Calculated properties

PBEsol predicts that ordered Sn0.5Ge0.5O2 (001) (P-421m) (6.1 Å film) has a nearest-neighbor distance averaged over all atoms of 1.828 Å, a z_max − z_min of the slab's atomic positions of 5.060 Å and a separation of the closest pair of atoms of 1.786 Å.
PBE predicts that Sc2AlAs3 (001) (Immm) (17.2 Å film) has a nearest-neighbor distance averaged over all atoms of 2.647 Å, a z_max − z_min of the slab's atomic positions of 15.61 Å and a separation of the closest pair of atoms of 2.573 Å.
PBEsol predicts that TiSiC2 (11-20) (P63mc) (6.3 Å film) has a nearest-neighbor distance averaged over all atoms of 1.864 Å, a z_max − z_min of the slab's atomic positions of 4.924 Å and a separation of the closest pair of atoms of 1.785 Å.
PBEsol predicts that NbSb2 (010) (C2/m) (3.6 Å film) has a nearest-neighbor distance averaged over all atoms of 2.653 Å, a z_max − z_min of the slab's atomic positions of 3.170 Å and a separation of the closest pair of atoms of 2.647 Å.
PBEsol predicts that CdTaVO6 (010) (Cm) (7.4 Å film) has a nearest-neighbor distance averaged over all atoms of 1.827 Å, a z_max − z_min of the slab's atomic positions of 6.217 Å and a separation of the closest pair of atoms of 1.627 Å.
PBEsol predicts that Hg2P3Cl (001) (C2/c) (3.7 Å film) has a nearest-neighbor distance averaged over all atoms of 2.356 Å, a z_max − z_min of the slab's atomic positions of 2.293 Å and a separation of the closest pair of atoms of 2.177 Å.
LDA gives CaZn2Sb2 (11-20) (P-3m1) (6.6 Å film) a nearest-neighbor distance averaged over all atoms of 2.712 Å, a z_max − z_min of the slab's atomic positions of 4.796 Å and a separation of the closest pair of atoms of 2.606 Å.
r²SCAN gives SrB6 (110) (Pm-3m) (8.9 Å film) a nearest-neighbor distance averaged over all atoms of 1.871 Å, a z_max − z_min of the slab's atomic positions of 7.607 Å and a separation of the closest pair of atoms of 1.621 Å.
PBEsol gives TiNiS2 (010) (Imm2) (16.9 Å film) a nearest-neighbor distance averaged over all atoms of 2.270 Å, a z_max − z_min of the slab's atomic positions of 16.44 Å and a separation of the closest pair of atoms of 2.199 Å.
PBE predicts that the (010) surface of Li2GaAlO4 (C2/m) (7.2 Å film) has a nearest-neighbor distance averaged over all atoms of 1.907 Å, a z_max − z_min of the slab's atomic positions of 5.904 Å and a separation of the closest pair of atoms of 1.758 Å.
PBE+D3(BJ) gives a sheet of Sb2Se3 (Pnma) (1 layer) a nearest-neighbor distance averaged over all atoms of 2.711 Å, a thickness excluding van der Waals radii of 6.207 Å, a cell parameter a of 3.992 Å and a unit cell dimension b of 9.787 Å.
PBE predicts that HfZrNbN3 (11-20) (P3m1) (4.8 Å film) has a nearest-neighbor distance averaged over all atoms of 2.161 Å, a z_max − z_min of the slab's atomic positions of 3.134 Å and a separation of the closest pair of atoms of 2.127 Å.
PBE+D3(BJ) gives a sheet of MgSn2O3 (Cmme) (1 layer) a nearest-neighbor distance averaged over all atoms of 2.117 Å, a thickness excluding van der Waals radii of 2.279 Å, a cell parameter a of 5.483 Å and a unit cell dimension b of 16.45 Å.
PBEsol gives Pb2Sn4Se3Te3 (110) (P2/m) (3.8 Å film) a nearest-neighbor distance averaged over all atoms of 2.762 Å, a z_max − z_min of the slab's atomic positions of 3.208 Å and a separation of the closest pair of atoms of 2.591 Å.
PBEsol predicts that rutile RuO2 (001) (4.6 Å film) has a nearest-neighbor distance averaged over all atoms of 1.864 Å, a z_max − z_min of the slab's atomic positions of 2.947 Å and a separation of the closest pair of atoms of 1.843 Å.
PBEsol gives CuO (101) (P42/mmc) (10.1 Å film) a nearest-neighbor distance averaged over all atoms of 1.873 Å, a z_max − z_min of the slab's atomic positions of 8.601 Å and a separation of the closest pair of atoms of 1.823 Å.